Computed values

[r2SCAN meta-GGA] Al2Cr5Si [I4/mcm, tetragonal]: elastic shear modulus = 74 GPa, E = 173 GPa
[r2SCAN meta-GGA] TiTa2Si2N6 [R-3m]: elastic shear modulus = 102.6 GPa, E = 244 GPa
[r2SCAN meta-GGA] GaZn3Mn4 [Im-3m, cubic]: elastic shear modulus = 44 GPa, E = 112 GPa
[r2SCAN+U+rVV10] Cr3Si4O12 [P-1]: elastic shear modulus = 32 GPa, E = 83 GPa
[r2SCAN+rVV10] GaInSbSe [P-3m1, trigonal]: elastic shear modulus = 20 GPa, E = 51 GPa
[r2SCAN+U] Mo2O3 [R-3c, rhombohedral]: elastic shear modulus = 59 GPa, E = 161 GPa
[r2SCAN meta-GGA] BeFe2W [Fm-3m, cubic]: elastic shear modulus = 101 GPa, E = 250 GPa
[r2SCAN meta-GGA] MgMn3Ni4 [P4/mmm]: elastic shear modulus = 80 GPa, E = 201 GPa